Task: estimate the r2SCANh result for Ag23InBAs7S32 (#8).
Answer: atomic volume 22.2 Å^3/atom

Q: What does r²SCAN give for Li2Ba6NF11 (#164)?
A: The compression modulus is 49 GPa.

Q: What does r²SCAN give for Y5Si4 (#14)?
A: The maximum local magnetic moment is 0.08 Bohr magnetons, the volume magnetization μ0M is 0.02 T and the Fermi-level spin polarization magnitude is 23 %.

Q: What does r²SCAN give for Nd3Ni4As4 (#71)?
A: The ρ is 8.04 g cm⁻³, the energy relative to competing phases is 33 meV per atom and the D(EF) is 0.39 per eV per atom.